DFT results

crystal  method  remark  nearest surface N distance from adsorbate Ta [Å]  shortest adsorbate-surface Ta-Ta bond length [Å]  nearest surface Ta distance from adsorbate I [Å]  longest Ta-I bond length in the adsorbate [Å]  tantalum–nitrogen bond length in the adsorbate [Å]  longest N-H bond length in the adsorbate [Å]
Ta(NH3)I3 adsorbed on the N termination of epsilon-TaN(10-11)  rev-vdW-DF2  some starts fell apart, so it may be short-lived  2.02  2.62  2.87  3.22  2.29  1.04